First-principles data

## α-cristobalite SiO2(101) with 4.9 single silanols per nm², reaction Sn-O-H* + TiCl4 → Sn-O-TiCl3* + HCl (next cycle's ligand exchange; following O-H* + SnCl4 → O-SnCl3* + HCl and then O-SnCl3* + H2O → O-SnCl2(OH)* + HCl and then O-SnCl2(OH)* + H2O → O-SnCl(OH)2* + HCl and then O-SnCl(OH)2* + H2O → O-Sn(OH)3* + HCl; the grafted Sn is bonded to one O and one OH of the surface), 1.63 nm² cell
RPBE//r2SCAN+rVV10 results
remark: r2SCAN+rVV10 missed its lab check on barriers; a lower path may exist; the starting surface has a lower form
reaction barrier with respect to the adsorbed initial state: 0.70 eV
energy of the transition state with respect to the infinitely separated reactants: 0.47 eV
reverse activation energy relative to the adsorbed products: 0.28 eV
overall energy barrier including desorption (largest rise from any state to a subsequent one): 0.70 eV